Simulation summary

When a C atom (in a molecule with no bond to the surface; bonded to 3 H and N; one of 6 alike) of intact adsorbed SiH(NMe2)3 on amorphous SiO2 with 4.1 OH per nm² (coverage 0.69 per nm²) is calculated with r2SCAN ΔSCF on r2SCAN+rVV10 geometries (remark: not checked against measurements; one small patch, and a learned potential made the glass; the surface is metastable, as it has a lower form), the C 1s binding energy shift with respect to C bound to 3 H and one N in gaseous tris(dimethylamino)silane is -0.06 eV, the initial-state contribution to the C 1s core-level shift relative to C bonded to 3 H and N in gas-phase SiH(NMe2)3 is 0.83 eV and the final-state (screening) part of the C 1s shift (relative to C bonded to 3 H and N in gaseous SiH(NMe2)3) is -0.89 eV.
We ran RPBE ΔSCF on r2SCAN+rVV10 geometries on a C atom (bonded to O and Ru, and to 3 Ru of the surface; one of 3 alike) of intact adsorbed tricarbonyl(2,3-dimethylbutadiene)ruthenium on O(2×2)/Ru(0001) surface with hcp-site O at 1/4 ML coverage (coverage 0.99 per nm²) (remark: not checked against measurements; at best metastable, as a reacted form is lower) and found that its C 1s CLS with the bare-surface work function added, vs. gaseous Ru(dmbd)(CO)3 (C site bonded to O and Ru) is -2.22 eV.